## O vacancy at the 180° domain wall on (010) in polar orthorhombic (Pca2₁) Hf0.5Zr0.5O2, with the tetragonal pattern reversed and the polar layers in register, which is locally Pbca, cations ordered in planes that alternate along c, charge +2, defect at (0.25, 0.75, 0.25) of the non-polar parent's cell, 3-fold O site, one defect per 53 Å² of wall
PBEsol on r2SCAN+rVV10 geometries results
remark: not checked against measurements; uncorrected for its images' field, which can attract the wall
defect–wall interaction energy, with attraction counted as positive: -0.002 eV
abs(ΔE) between the two domains: 0.001 eV